Calculated properties

- YBiC₃N₆ [R3c, No. 161]: DFT-HSE06 energy of mixing ΔE_mix (reference states: Y₂C₃N₆ and Bi₂C₃N₆, both in space group R-3c) -3.727 meV/atom